Calculated properties

At the the Bethe-Salpeter equation for an X-ray absorption spectrum (on r2SCAN's bands) level, huntite-type yttrium gallium borate shows a X-ray absorption cross section at the first maximum of the oxygen K edge from the Bethe–Salpeter equation of 1.82 Mb. At the the Bethe-Salpeter equation for an X-ray absorption spectrum (on r2SCAN's bands) level, TaLi5O5 (#12) shows a X-ray absorption cross section at the first maximum of the oxygen K edge from the Bethe–Salpeter equation of 1.51 Mb. According to the Bethe-Salpeter equation for an X-ray absorption spectrum (on r2SCAN's bands), Nb6Sr14O29 (#1) (element: O) (remark: at one of O's 29 sites) has a X-ray absorption cross section at the first maximum of the oxygen K edge from the Bethe–Salpeter equation of 1.55 Mb. At the the Bethe-Salpeter equation for an X-ray absorption spectrum (on r2SCAN's bands) level, wolframite-type ScTaO4 (P2/c) (remark: at one of O's 2 sites) shows a X-ray absorption cross section at the first maximum of the oxygen K edge from the Bethe–Salpeter equation of 1.82 Mb. According to the Bethe-Salpeter equation for an X-ray absorption spectrum (on r2SCAN's bands), TaInO3 (#12) has a X-ray absorption cross section at the first maximum of the oxygen K edge from the Bethe–Salpeter equation of 2.25 Mb. According to the Bethe-Salpeter equation for an X-ray absorption spectrum (on r2SCAN's bands), CeAsO4F (#62) (remark: at one of O's 3 sites) has a X-ray absorption cross section at the first maximum of the oxygen K edge from the Bethe–Salpeter equation of 0.79 Mb. According to the Bethe-Salpeter equation for an X-ray absorption spectrum (on r2SCAN's bands), PtZn3Nd4Ba4O15 (#186) (remark: at one of O's 4 sites) has a X-ray absorption cross section at the first maximum of the oxygen K edge from the Bethe–Salpeter equation of 1.54 Mb. At the the Bethe-Salpeter equation for an X-ray absorption spectrum (on r2SCAN's bands) level, Zr3GeO8 (#121) (remark: at one of O's 2 sites) shows a X-ray absorption cross section at the first maximum of the oxygen K edge from the Bethe–Salpeter equation of 1.46 Mb.